Ca(SCN)2 (P-421m), gap: HSE06, wavelength: 546, thickness: 500 by an independent-particle absorption spectrum (r2SCAN, shifted to HSE06's gap) (remark: on HSE06's gap) -> α(546 nm) 0.00 per μm, maximum theoretical power conversion efficiency (PCE) of a solar absorber layer 500 nm thick 0.0 %, index of refraction at 546 nm 2.05, double refraction for 546 nm light 0.837, Abbe number (νd) 20.8